Calculated properties

Q: What does RPBE//r2SCAN+rVV10 give for the removal of one surface atom as H2O(g) on rearranged bare monoclinic HfO<sub>2</sub>(001) after adsorption of 2.8 HCl/nm² (1.05 nm² cell) (remark: not checked against measurements; an upper bound)?
A: The E<sub>removal</sub> (easiest site found, any ligands from the surface) is 1.08 eV.